Simulation summary

According to PBEsol ΔSCF on r2SCAN+rVV10 geometries, an O atom (bonded to H and C, and to Ti of the surface; donating an H bond to O) of intact adsorbed acetylacetone (enol) on bare anatase TiO2(101) (coverage 0.86 per nm²) (remark: not checked against measurements) has an O 1s BE shift vs. O bound to H and C in Hacac vapor of 0.48 eV. According to DD-PBE0 on HSE06 geometries, N on O's site next to Sn on In's site in bixbyite In2O3 (Ia-3) (charge +1, spin 1/2, on the In site with 6 O at a mean 2.18 Å, about C1 symmetry, nucleus: Sn with 5 O at 2.07 to 2.11 Å and 1 N at 2.12 Å, part of the defect, 2.12 Å from the atom with the most spin) has an integrated spin magnetization in the atom's Voronoi volume of -0.006 electrons. At the HSE06 (partly with r2SCAN force constants) + T-matrix level, O_P in 3C-gallium monophosphide (in the q = -1 charge state) (remark: not checked against measurements; the defect's scattering is probably a little low; a charged defect's resonance can depend on the cell's size; from a small supercell, whose images affect the defect strongly) shows a lowest-lying phonon scattering resonance frequency, phase-shift derived, sharp or broad of 2.3 THz. At the optB86b-vdW on r2SCAN geometries level, tantalum diffusing interstitially in vanadium(III) nitride (P-6m2) (remark: not checked against measurements; a lower path may be missing) shows an Em in the (001) plane of 3.43 eV and a formation energy of the highest transition state for Ta migration, referenced to bulk Ta of 12.93 eV. According to ωB97M-V/SMD//B3LYP-D4, the first transition state in the aqueous cleavage of the Si-N bond of Si(NH2)(OH)2-NHSiH3 (a cluster model of silicon nitride) by F⁻ with NH4⁺ (3 further explicit waters, etchant at 1 mol/L, its parts already together, associative path; at this point: Si-F forms) has a Si-N Wiberg bond order (bond to the leaving group) of 0.77, an IAO charge on the central Si atom of 1.83 e, an IAO charge on the leaving N of -1.19 e and a Si-F WBO (bond being formed) of 0.16. According to HSE06, Sc_Hf–Si_Hf in hafnium dioxide (Pca21) (charge 0, spin 1/2, about C1 symmetry, nucleus: O with 3 Hf at 2.01 to 2.22 Å, 2.77 Å from the atom with the most spin) (remark: a lower, rearranged state exists; the electron may be partly the host's own) has an isotropic hyperfine parameter a for ¹⁷O of -6.77 MHz, an A_dip(¹⁷O) (A∥ = A_iso + 2A_dip) of -5.58 MHz, a CQ(¹⁷O) of 1.82 MHz, an electric field gradient asymmetry parameter of 0.41, an integrated spin magnetization in the atom's Voronoi volume of 0.030 electrons and a s-projected spin magnetization within the atom's PAW sphere of 0.001 electrons. At the LDA level, monoclinic (P21/c) Hf0.5Zr0.5O2 with Ge on 3.12% of the cation sites and Ti on 3.12% of the cation sites (stress-free, one quasi-random Hf15Zr15GeTiO64 cell) (remark: not checked against measurements) shows an energy difference from the polar Pca2_1 phase, E − E(Pca2_1) of -44.7 meV per formula unit. According to BEEF-vdW on rescaled rev-vdW-DF2 geometries, a substitutional Sc atom in the top layer of Rh(111) (remark: the same calculation in rev-vdW-DF2 missed its lab check on pure metals) has a substitutional formation energy E_form (Sc supplied by solid scandium, Rh removed to solid rhodium) of -2.48 eV and a segregation energy E_seg with respect to the same type of site at a depth of 4.3 Å (negative if this site is favoured) of -0.42 eV. At the r2SCAN-D4/SMD//B3LYP-D4 level, aqueous-phase scission of the titanium–oxygen bond in Ti(OH)F2-OTi(OH)3 (a molecular model for TiO2) by the OH⁻ ion (3 additional explicit water molecules, 1 M etchant, hydrolysis) (remark: this method missed its lab check; includes the metal's uptake of water; the metal may hold too few waters; forms with a further bridge, which can be much lower, were left out) shows a G(reactant complex) − G(separated reactants) at 25 °C of -76.7 kJ mol⁻¹, a Gibbs energy of the activated complex for titanium–oxygen bond rupture minus that of the isolated reactants at 25 °C of -33.2 kJ mol⁻¹ and a Gibbs free energy change from the separated reactants to the product complex at 25 °C of -45.9 kJ mol⁻¹. According to r2SCAN molecular dynamics, the recoil ejection of CuH from the surface of initially bare Cu(111), then modified (added H: 4.6 per nm²) (kick along the outward normal to the group CuH as a whole with ligands that it shared with its neighbours, which has 9 Cu-Cu, 1 Cu-H and 2 H-Cu bonds to the surface and whose Cu lies 0.91 Å below the highest atom, 0.66 nm² cell at 0 K, one trajectory after a recoil of 5.276 eV) has a Δz(CuH, t = 13.99 fs) of 0.550 angstrom, a Δz(CuH, t = 27.17 fs) of 1.04 angstrom, a Δz(CuH, t = 40.34 fs) of 1.50 angstrom, a Δz(CuH, t = 57.94 fs) of 2.05 angstrom, a Δz(CuH, t = 75.54 fs) of 2.50 angstrom and a Δz(CuH, t = 102.15 fs) of 3.02 angstrom. According to RPBE on r2SCAN geometries, Mn migration by the vacancy mechanism in Ru2Al3 (I4/mmm) (on Ru's site, paired with a vacancy of Ru) (remark: the same calculation in r2SCAN missed its lab check; an upper bound) has an activation energy of diffusion at a fixed vacancy concentration of 2.96 eV. At the HSE06-D3(BJ)//r2SCAN+rVV10 level, the etch step *PH2 + *PH → *P + PH3(g) (PH3 forming from PH2 and a neighbouring PH; once the site has reacted with 3 HBr) on bare InP(110) (1.47 nm² cell) (remark: not checked against measurements; a higher saddle may lie on the way; the initial surface may have a lower form; the reference surface relaxed to a lower form; the saddle covers only a later part of the step) shows a reaction barrier of 0.96 eV. According to HSE06 on r2SCAN+rVV10 geometries, zinc blende Al0.67Sc0.33N with Zn on 4.17% of the cation sites and Si on 4.17% of the cation sites (stress-free, one quasi-random Al28Sc16Si2Zn2N48 cell) (remark: not checked against measurements) has a valence band edge relative to the wurtzite VBM, with levels aligned at the anions of 0.29 eV and a conduction band minimum relative to that of the wurtzite phase, anion-aligned of -0.59 eV. According to r2SCAN+rVV10, a gain peak (mostly the antisymmetric deformation of CH3 bonded to N) in the infrared difference spectrum (after less before, reacting groups only, field normal to the surface, 20 cm-1 line width) of the step SiMe3* → SiMe2* + Me* (earlier: SiMe3(NMe2) dissociates at its bond to NMe2) on bare Ir(111) surface (in-plane cell area of 1.0 nm²) (remark: such values missed their lab check in r2SCAN+rVV10; the product may have lower forms) has a harmonic vibrational frequency of 1462 1/cm. At the rev-vdW-DF2 level, the band of the bend of OH bonded to three La (the 4th highest in wavenumber of 4 such; one mode per cell) at the reacting site before the step O-H* + HfCl4 → O-HfCl3* + HCl on hydroxylated (0001) surface of hexagonal La2O3 with 10.0 OH groups per square nanometer (in-plane cell area of 1.2 nm²) (remark: not checked against measurements; one of several forms of this termination) shows an absolute IR intensity A per cell (E-field perpendicular to the surface) of 1.7 km/mol. At the HSE06 on r2SCAN+rVV10 geometries level, Zn/Hf co-substituted AlN in the layered hexagonal phase, kept flat, with cation-site fractions of 8.33% and 8.33%, respectively (-3% biaxial strain relative to the wurtzite phase's (0001) plane, one Al40Zn4Hf4N48 SQS cell) (remark: this method missed its lab check) shows a theoretical band-gap energy (counting any defect levels) of 3.40 eV. According to harmonic transition-state theory on r2SCAN+rVV10//rev-vdW-DF2, the reaction Ru(C6H6)(chd)* → Ru(C6H6)* + chd* on Ru(10-15) precovered with 1.2 chd per nm² (1.69 nm² cell, chd: 1,3-cyclohexadiene) (remark: the same calculation in rev-vdW-DF2 missed its lab check on clean surfaces' barriers; DFT didn't follow the whole path; may be too fast, as any rise to the separated fragments isn't counted) has a log10(sr) at 300 °C, with sr the reactive sticking coefficient without blocking by the layer of 0.0. According to r2SCAN-D4/SMD//B3LYP-D4, the aqueous oxidation of the Si-B bond of SiH2(OH)-BH3⁻ (a cluster model of boron-doped silicon) by H2O2 (1 M etchant, 3 extra explicit solvent waters, competing path to the lowest found, oxidation in multiple steps) (remark: this method missed its lab check) has a maximum Gibbs energy rise from the reactants or any minimum to a later transition state at 25 °C of 114.4 kJ mol⁻¹. According to HSE06 (partly with r2SCAN force constants) + T-matrix and Boltzmann transport, B_In in w-indium mononitride (defect charge +1, spin moment 1 μB, off-site B configuration, n_def = 1×10²⁰ cm⁻³, scattering by free carriers excluded) (remark: the same calculation in r2SCAN missed its lab check on dopants that give free carriers; the defect's scattering is probably a little low; leaves out scattering by the defect's spin or reorientation; from a small supercell, whose images affect the defect strongly) has a mean defect-induced phonon scattering rate at 0.5 THz of 0.044 ns⁻¹, a mean defect-induced phonon scattering rate at 1 THz of 0.69 ns⁻¹, a mean defect-induced phonon scattering rate at 1.5 THz of 3.6 ns⁻¹, a mean defect-induced phonon scattering rate at 2 THz of 14 ns⁻¹, a mean defect-induced phonon scattering rate at 3 THz of 67 ns⁻¹ and a mean defect-induced phonon scattering rate at 4 THz of 76 ns⁻¹. According to r²SCAN, an O atom (bonded to 2 In and 1 Zn; 3.64 Å from the defect) at an O vacancy with one H 4.4 Å away (charge +1; as H on metal; the missing O was bonded to 2 Ga and 1 Zn; the metals nearest to the vacant site are Ga at 1.8 Å, Ga at 2.0 Å, Zn at 2.7 Å, Zn at 2.9 Å and Zn at 3.2 Å) in amorphous phase of InGaZnO4 (3 K/ps quench) (remark: such values missed their lab check; a learned potential made the glass) has an oxygen-17 quadrupolar coupling C_Q of 4.69 MHz and a quadrupolar asymmetry parameter ηQ of 0.54. At the HSE06 on r2SCAN geometries level, an O atom (bonded to 4 Zn; 3.15 Å from the defect) at an O vacancy holding one H (charge +1; as H on metal; the missing O was bonded to 4 Zn; nearest metals Zn at 1.9 Å, Zn at 2.0 Å, Zn at 2.2 Å, Zn at 2.3 Å and Zn at 2.7 Å) in amorphous In-Zn oxide (In:Zn = 1:5) (remark: such values missed their lab check; a learned potential made the glass) shows an oxygen-17 quadrupolar coupling C_Q of 3.16 MHz. At the harmonic transition-state theory on RPBE//rev-vdW-DF2 level, the AlH2Cl* → AlH2* + Cl* step on Al-terminated D0₂₃-ZrAl3(110) shows a log10(k1/s⁻¹), forward step, T = 200 °C of 8.7, a log10(k1/s⁻¹), forward step, T = 300 °C of 9.4, a log10(k1/s⁻¹), forward step, T = 400 °C of 9.9, a log10 of the reverse rate coefficient in s⁻¹ per surface site at 300 °C, for unit coverages of the reacting species of 10.7 and a base-10 logarithm of the reactive sticking coefficient at 300 °C of 0.0. At the HSE06-D3(BJ)//r2SCAN+rVV10 level, the etch step (*Si)2Si(OH)2 + H2O(g) + H2O(g) → (*Si)Si(OH)3 + *SiH + H2O(g) (H2O breaking the Si-Si back bond, with a second H2O as the proton's relay; once the site has reacted with 1 H2O) on (2×1)-reconstructed Si0.5Ge0.5(100) surface with each dimer atom terminated by one hydrogen atom (Si site with initial bond lengths Si–O 1.64 and 1.65 Å, Si–Si 2.36 and 2.36 Å, cleavage of the 2.36 Å bond, 1.22 nm² surface cell) (remark: not checked against measurements; one random arrangement of the alloy) shows a co-adsorption energy of the two reactant molecules (negative if bound) of -1.04 eV, an overall reaction energy (isolated reactants to isolated products) of -0.69 eV, an E(separated products) − E(separated reactants) at the best site found of -0.77 eV, a relative energy of the adsorbed product state (separated reactants = 0) of -0.98 eV and a desorption energy of the gas-phase product of 0.29 eV. At the r²SCAN level, ZnSe (space group F-43m) doped with 6.9×10²⁰ cm⁻³ Sb occupying 3.12% of the Se sublattice (neutral dopants in a periodic supercell, lattice constants fixed at the undoped r2SCAN values, -43m site symmetry, without SOC) (remark: not checked against measurements; another form is close in energy, and other methods may prefer it; its carriers are neither clearly free nor bound; the valence band edge is ill-defined) shows a doping-induced shift of the lowest level of the split valence band edge (minority spin) of -0.224 eV, a minority-spin spectral weight of the lowest VBM sublevel of 52 %, a shift of the second-lowest minority-spin VBM-derived level upon doping of 0.459 eV and a spectral weight of the 2nd-lowest sublevel of the split VB edge for minority spin of 46 %. According to binary-encounter-Bethe (BEB) theory on Hartree-Fock orbitals with an ωB97M-V threshold, gaseous Co(CO)(NO)(SMe2) (name: carbonyl(dimethyl sulfide)(nitrosyl)cobalt) (remark: not checked against measurements; its ionization threshold is unsure; spin-contaminated) has a total ionisation cross section σ_ion for 8 eV electrons of 0.190 Å², a total ionisation cross section σ_ion for 10 eV electrons of 0.548 Å², a total ionisation cross section σ_ion for 12 eV electrons of 1.06 Å², a total ionisation cross section σ_ion for 15 eV electrons of 2.13 Å² and a total ionisation cross section σ_ion for 20 eV electrons of 4.84 Å². According to r2SCAN with a full core hole, an O atom (neighbours Ga at 1.86 Å (which has 4 O), Zn at 1.97 Å (4 O), Zn at 2.01 Å (4 O), Zn at 2.34 Å (4 O); 1.54 Å from the defect) at an O vacancy (charge +2; the missing O was bonded to 2 Ga and 2 Zn; nearest metals Zn at 1.6 Å, Zn at 2.1 Å, Ga at 2.4 Å, Ga at 2.9 Å and Zn at 3.1 Å) in a-GaZnO (Ga:Zn = 1:2) (smeared by 1 eV, energy axis anchored to the peak position measured for ZnO) (remark: such values missed their lab check; a learned potential made the glass; includes a lasting rearrangement of the glass) has an O K-edge absorption onset at a cross section of 0.25 Mb of 532.40 eV, a centre of gravity of the oxygen K-edge X-ray absorption spectrum over 528–548 eV of 538.46 eV, a location of the 1st of 3 maxima in the O K-edge absorption cross-section of 534.0 eV, an O K-edge absorption peak energy (2nd of 3 peaks) of 537.5 eV and an energy position of peak 3 of 3 in the O K-edge absorption spectrum of 542.3 eV. According to RPBE on r2SCAN geometries, Be on W's site in amorphous W36Si14N50 (mean over sites) (remark: not checked against measurements; a learned potential made the glass) has a substitutional formation energy referenced to bulk Be and bulk W of -1.04 eV. At the HISS level, interstitial oxygen near the Si4O5N2/Si(001) heterointerface (2.3 Å into the Si from interface 1, bonded to 2 Si at charge 0, Fermi level at the VBM of Si, against O2 molecules) (remark: one site in one model; not checked against measurements) shows a ΔHf (q = 0) of -3.42 eV. According to r2SCAN-D4//ωB97X-D3(BJ), the product complex of the gas-phase ligand exchange Ta((CH3)3CN)(N(CH3)2)3 + SiH2Cl2 → Ta((CH3)3CN)(N(CH3)2)2Cl + SiH2ClN(CH3)2 (singlet spin state) (remark: not checked against measurements) has a 298 K enthalpy referenced to the isolated reactants of -129.2 kJ mol⁻¹. At the RPBE ΔSCF on r2SCAN+rVV10 geometries level, a C atom (in C9H15Pt; bonded to 3 C and Pt) of the adsorbed product of the step Pt(MeCp)Me3 → C9H15Pt* + H* (Pt(MeCp)Me3 dissociates at a C-H bond of the ring's methyl) on 0.25 ML O(fcc)/Pt(111)-(2×2) (coverage = 0.94/nm2) (remark: not checked against measurements; the program warned about the relaxation's electronic state; the product may have lower forms) shows a core-level C 1s binding-energy shift (relative to C bonded to 3 C and Pt in gaseous Pt(MeCp)Me3, after adding the adsorbate-free surface's work function) of -0.44 eV. According to r²SCAN, an undercoordinated In with one dangling bond, two bonds to As and one to O near the interface of Al2O3-capped, In-terminated InAs(001) (0.7 Å into the InAs from interface 2, the lower cation-terminated (001) face of InAs against Al2O3, total charge +1, reaction: In-H + H in a bond of the channel → bare In + H2) (remark: one path at one site in one model; not checked against measurements) has a forward barrier height of 0.62 eV, a barrier height for the reverse reaction of 1.44 eV and an energy of reaction (final minus initial state) of -0.82 eV. At the r²SCAN level, the bound vacancy–phosphorus pair in elemental tantalum (Im-3m) (equilibrated vacancies, P_PH3 = P_H2 = 1 bar, provided no compound phase forms) (remark: not checked against measurements; beyond the dilute limit, so only a formal value) shows a log10 of the phosphorus solubility (atoms per host atom) at 100 °C of 10.6, a log10 of the phosphorus solubility (atoms per host atom) at 400 °C of 6.7 and a log10 of the phosphorus solubility (atoms per host atom) at 800 °C of 5.0.